Simulation summary

| Formula | Symmetry | Theory | Result |
|---|---|---|---|
| ZrSe2S | P2_1/m | r²SCAN+rVV10 | mean electron effective mass 0.55 m_e |
| Hf4CoGe | I422 | r²SCAN | field gradient Vzz (Hf) 13.6 ×10²¹ V/m²; field gradient's asymmetry (Hf) 0.15; quadrupole coupling size (Hf) 1105 MHz; highest NQR line (Hf) 236 MHz; field gradient Vzz (Co) -0.14 ×10²¹ V/m²; field gradient's asymmetry (Co) 0.02 |
| TiMo2B2 | P4/mbm | r²SCAN | electrons per atom (filled shells, Ti 3d) 2.8; band centre from the Fermi level (filled shells, Ti 3d) -2.56 eV; electrons per atom (filled shells, Mo 4d) 5.2; band centre from the Fermi level (filled shells, Mo 4d) -3.27 eV; electrons per atom (filled shells, B 2p) 2.5; band centre from the Fermi level (filled shells, B 2p) -4.34 eV |
| Sc6SiP2Se3 | C2/m | r²SCAN | unscreened plasma energy of free electrons 3.98 eV; least unscreened plasma energy over polarisations 3.44 eV; lowest plasmon 17.84 eV; sunlight absorbed by an opaque piece 60 %; daylight through a 10 nm film 42 %; width of hyperbolic range 0.07 eV |
| Rb(HF)(H2PO4) | Pna21 | r²SCAN | nearest neighbours (H–F) 1.01 Å; nearest neighbours (H–O) 1.02 Å; nearest neighbours (P–O) 1.50 Å; nearest neighbours (Rb–F) 2.82 Å |
| RbCrMo2O8 | P-3m1 | r²SCAN+U | density 3.67 g/cm³ |
| NaFeAlH6 | P312 | r²SCAN | volume 8.9 Å³/atom |
| Pt6Cu5Al | Cmmm | r²SCAN | bulk modulus 215 GPa |